When the recoil ejection of SiH3 from the surface of H-terminated Si(100)-(2×1) (one H per dimer atom) after addition of 5.1 HCl per nm² (whole SiH<sub>3</sub> group kicked along the outward surface normal, 1 Si–Si bond to the surface, group's Si atom 2.39 Å below the topmost atom, 1.18 nm² cell, 0 K) is calculated with r2SCAN (remark: Bader's method divides the host's own bonds unreliably), the Bader charge of the kicked Si (before the kick) is 1.98 e and the mean Bader charge of the Si bonded to it (before the kick) is -0.04 e.